Calculated properties

At the scalar-relativistic PBE0 level, an isolated neutral Mg–Ni atom pair (lowest electronic state found, relative to the separated-atom limit) (remark: not checked against measurements) shows an interaction energy at a separation of 0.45 Å of 902.0 eV, an interaction energy at a separation of 0.5 Å of 662.2 eV, an interaction energy at a separation of 0.6 Å of 379.9 eV, an interaction energy at a separation of 0.7 Å of 231.0 eV, an interaction energy at a separation of 0.8 Å of 141.0 eV and an interaction energy at a separation of 0.9 Å of 85.12 eV.

According to scalar-relativistic ωB97M-V, the isolated neutral W–W diatomic system (lowest electronic state found, relative to the separated-atom limit) (remark: not checked against measurements; lacks spin-orbit coupling, which matters here) has an interaction energy at a separation of 1.8 Å of -0.972 eV and an interaction energy at a separation of 2 Å of -2.842 eV.

At the scalar-relativistic Hartree-Fock level, an isolated neutral K–Cr atom pair (lowest electronic state found, relative to the separated-atom limit) (remark: not checked against measurements) shows an interaction energy at a separation of 0.2 Å of 8751.1 eV, an interaction energy at a separation of 0.25 Å of 5505.7 eV, an interaction energy at a separation of 0.3 Å of 3611.4 eV, an interaction energy at a separation of 0.35 Å of 2450.6 eV, an interaction energy at a separation of 0.4 Å of 1707.8 eV and an interaction energy at a separation of 0.45 Å of 1230.3 eV.

At the scalar-relativistic MP2 level, the isolated neutral Zr–Zr diatomic system (lowest electronic state found, relative to the separated-atom limit) (remark: not checked against measurements) shows an interaction energy at a separation of 1 Å of 196.0 eV, an interaction energy at a separation of 1.1 Å of 123.3 eV, an interaction energy at a separation of 1.2 Å of 77.58 eV, an interaction energy at a separation of 1.3 Å of 48.02 eV and an interaction energy at a separation of 1.4 Å of 28.44 eV.

According to scalar-relativistic r2SCAN, an isolated neutral Ti–Br atom pair (lowest electronic state found, relative to the separated-atom limit) (remark: not checked against measurements; r2SCAN's free Ti atom has a configuration that isn't the lowest in CCSD(T)) has an interaction energy at a separation of 1.5 Å of 12.54 eV, an interaction energy at a separation of 1.6 Å of 6.778 eV, an interaction energy at a separation of 1.8 Å of 0.239 eV, an interaction energy at a separation of 2 Å of -2.726 eV and an interaction energy at a separation of 2.2 Å of -3.930 eV.

At the scalar-relativistic MP2 level, an isolated pair of neutral He and Al atoms (lowest electronic state found, relative to the separate atoms) (remark: not checked against measurements) shows an interaction energy at a separation of 1.2 Å of 4.549 eV, an interaction energy at a separation of 1.3 Å of 3.204 eV, an interaction energy at a separation of 1.4 Å of 2.339 eV, an interaction energy at a separation of 1.5 Å of 1.762 eV, an interaction energy at a separation of 1.6 Å of 1.357 eV and an interaction energy at a separation of 1.8 Å of 0.829 eV.

At the scalar-relativistic MP2 level, an isolated neutral Ca–V atom pair (lowest electronic state found, relative to the separated-atom limit) (remark: not checked against measurements; less sure, as one determinant describes the pair poorly) shows an interaction energy at a separation of 1.6 Å of 5.776 eV, an interaction energy at a separation of 1.8 Å of 2.837 eV, an interaction energy at a separation of 2 Å of 1.636 eV and an interaction energy at a separation of 2.2 Å of 1.043 eV.

According to scalar-relativistic Hartree-Fock, an isolated neutral Kr–Tl atom pair (lowest electronic state found, relative to the separated-atom limit) (remark: not checked against measurements; lacks spin-orbit coupling, which matters here) has an interaction energy at a separation of 3 Å of 0.403 eV, an interaction energy at a separation of 3.25 Å of 0.195 eV and an interaction energy at a separation of 3.5 Å of 0.093 eV.